Simulation summary

Q: What does PET-MAD-S 1.6 (machine-learned potential) give for Sc3Pt2 (space group P-3m1)?
A: The formation energy is -1.18 eV atom⁻¹.

Q: What does DFT (PBEsol) give for ordered Mn$_{2}$CoSn$_{0.5}$Si$_{0.5}$ (space group P$\bar{4}$m2) (2/2 SL) (remark: doubtful)?
A: The formation energy is -0.20 eV atom⁻¹.

Q: What does WC give for Rh$_{3}$Ir (space group P6$_{3}$/mmc) (remark: doubtful: it includes the strain energy of another functional's geometry)?
A: The formation energy is 0.04 eV atom⁻¹.

Q: What does HSE06 hybrid DFT give for Sc$_{2}$Ru$_{3}$Co (space group R$\bar{3}$m)?
A: The formation energy is -0.43 eV atom⁻¹.

Task: estimate the rev-vdW-DF2 result for IrSeF (space group P3m1).
Answer: formation energy -0.71 eV atom⁻¹

Task: estimate the MS1 result for TiB (titanium monoboride) (space group Pnma) (remark: doubtful: it includes the strain energy of another functional's geometry).
Answer: formation energy -0.83 eV atom⁻¹
Experiment gives it a formation enthalpy of -160.25 kJ/mol (298 K).

Q: What does DFT (PBEsol) give for HgCu$_{2}$SbSe$_{2}$S$_{2}$ (space group Cm) (2/2 SL)?
A: The formation energy is -0.16 eV atom⁻¹.

Q: What does BEEF-vdW give for Co2HfSiGe (space group I4mm) (1 + 1 superlattice)?
A: The formation energy is -0.54 eV atom⁻¹.